With MEAM (force field), we obtain for hexagonal NiCoFe₂ (space group P6̄m2, No. 187) a K0 of 194 GPa.

Calculations on MgTe (space group Fm-3m) (started as P3221) with PET-MAD-S 1.6+D3(BJ) (machine-learned potential) yield an isotropic shear modulus μ (Hill approximation) of 32.62 GPa, a VRH Young's modulus of 79.55 GPa, a C11 of 95.88 GPa, a C12 of 22.91 GPa, a C44 of 30.27 GPa and a ΔE relative to the B1 phase of 0.00 meV/atom.

With MACE-MPA-0 (machine-learned potential), we obtain for Cd4Hg2STe5 (space group P3m1) (-2% uniaxial strain along [0001]) an average volume per atom of 34.9 Å³ per atom.

Calculations on orthorhombic AuTe₂I (space group Pmma, No. 51) (uniaxial strain ε = -1.6% along [010]) with DFT (PBEsol) (remark: doubtful) yield a mean density of states in a window of roughly ±0.2 eV centred on EF of 0.105 states/eV per atom.

Calculations on ZrNi4As2 (space group P42/mnm) (-2% biaxial strain in the (001) plane) with DFT (PBEsol) yield a computed energy gap of 0.00 eV.

With DFT (PBEsol), we obtain for a sheet of Bi2GaSbTe6 (on the lattice of Bi2InSbTe6) an ionization potential (IP) of 5.07 eV.

Calculations on hexagonal Ga₂TeSe (space group P6₃mc, No. 186) (under biaxial strain of -1.5% in the (0001) plane) with PBE+D3(BJ) yield a (0001) out-of-plane strain of 0.798 %.

With rSCAN, we obtain for tetragonal Zr₃HfO₈ (space group P4̄m2, No. 115) (under biaxial strain of +3% in the (001) plane) a computed minimum direct energy gap of 4.107 eV.

Calculations on SrFe2Si9 (space group C2/c) with DFT (PBE) yield an a-axis length of 6.146 angstrom, a lattice parameter b of 20.67 angstrom, a length of lattice vector c of 6.124 angstrom and a conventional unit cell angle β of 90.60 °.

With RPBE, we obtain for tetragonal CuNaSe (space group P4/nmm, No. 129) (uniaxial strain ε = -1.2% along [110]) a strain energy of 0.327 meV/atom and a longitudinal stress in uniaxial tension (+) or compression (−) of -0.476 GPa.

With DFT (PBEsol), we obtain for tetragonal Al₂GaScN₄ (space group P4̄2m, No. 111) (at p = 5 GPa) an a-axis length of 4.470 angstrom, a length of lattice vector c of 4.527 angstrom, a ρ of 4.124 g/cm³, an avg. NN distance rNN of 1.921 angstrom, a min. N–1NN distance of 1.896 angstrom and a maximum distance from N to its first-shell neighbors of 2.036 angstrom.

Calculations on monoclinic VTi₃O₈ (space group C2/m, No. 12) with DFT (PBE) yield a largest single-site spin moment (m_max) of 0.754 Bohr magnetons.

With DFT (PBE), we obtain for trigonal PbGeCO (space group P3m1, No. 156) an average band velocity magnitude at EF of 2.953 10⁵ m/s.

Calculations on Zr4CN2 (space group I4/mmm) with DFT (PBEsol) yield an average volume per atom of 13.9 Å³ per atom.

With DFT (PBEsol), we obtain for trigonal MoWN₂ (space group P3̄m1, No. 164) (under biaxial strain of +2% in the (101̄0) plane) a length of lattice vector c of 5.810 angstrom, a ρ of 12.60 g/cm³, an avg. NN distance rNN of 2.183 angstrom, a min. Mo–1NN distance of 2.189 angstrom, a maximum distance from Mo to its first-shell neighbors of 2.200 angstrom and a (101̄0) out-of-plane strain of -1.442 %.

Calculations on tetragonal Fe₃Mn (space group P4/mmm, No. 123) with AM05 (remark: doubtful: it includes the strain energy of another functional's geometry) yield an energy relative to the Cmmm phase of 8.38 meV/atom.

With DFT (PBEsol), we obtain for CuTaS3 (space group Pnma) (+1.5% biaxial strain in the (001) plane, other dimensions held) a strain energy of 3.412 meV/atom and a mean in-plane stress (negative in compression) of 2.033 GPa.

With DFT (r2SCAN), we obtain for trigonal MoVTe₂ (space group P3̄m1, No. 164) (remark: doubtful: it includes the strain energy of another functional's geometry) a formation energy of -0.13 eV per atom.

With DFT (PBEsol), we obtain for monoclinic Ni₃CoSi₂ (space group P2₁/m, No. 11) (+3.6% equibiaxial strain in (001), other strain components zero) an avg. NN distance rNN of 2.321 angstrom, a min. Si–1NN distance of 2.284 angstrom and a maximum distance from Si to its first-shell neighbors of 2.881 angstrom.

With DFT-LDA, we obtain for monoclinic W₂NbTa (space group P2/m, No. 10) (under biaxial strain of +2% in the (001) plane) a mean density of states in a window of roughly ±0.2 eV centred on EF of 0.685 states/eV per atom.

With AM05, we obtain for tetragonal TiNbSr₂O₆ (space group P4/mmm, No. 123) (+1.5% shear deformation between [110] and [001]) a mean density of states in a window of roughly ±0.2 eV centred on EF of 0.199 states/eV per atom.

Calculations on trigonal AlGaP₂ (space group P3m1, No. 156) (fixed GaAlAs₂ cell) with DFT (PBEsol) (remark: without LO-TO splitting) yield a top zone-centre optical mode of 387 cm^-1.

With DFT (PBE), we obtain for tetragonal vanadium pentasulfide (space group I4/mmm, No. 139) a mean density of states in a window of roughly ±0.2 eV centred on EF of 0.674 states/eV per atom and an energy relative to the Cmmm phase of 56.88 meV/atom.

With PW91, we obtain for 1H-AlCaSi (space group P6̄m2, No. 187) (under biaxial strain of +0.5% in the (0001) plane) a mean density of states in a window of roughly ±0.2 eV centred on EF of 0.349 states/eV per atom and an average band velocity magnitude at EF of 6.481 10⁵ m/s.